First-principles data

crystal & symmetry & system & functional & result \\
\hline
Zr5C4 & C2/m & - & DFT (r2SCAN) & rigidity modulus 138 GPa; Young's modulus of elasticity 332 GPa \\
ordered K$_{0.5}$Na$_{0.5}$AlTeS & P42$_1$2, No. 90 & - & hybrid DFT (HSE06) & computed smallest direct band-gap energy E$_g$,dir 3.02 eV; computed band-gap energy (incl. SOC) 2.86 eV \\
Hf$_8$Ge$_4$Si$_6$SbTe & Amm2, No. 38 & - & DFT (r2SCAN) & ρ 9.79 g cm⁻³; energy relative to competing phases 37 meV/atom; crystal binding energy relative to isolated atoms 5.63 eV/atom; density of states at the Fermi energy 0.28 per eV per atom \\
Ca3Mg5F16 & P2/c & (41-1) surface & r2SCAN+rVV10 & E$_{surf}$ 0.78 J m-2 \\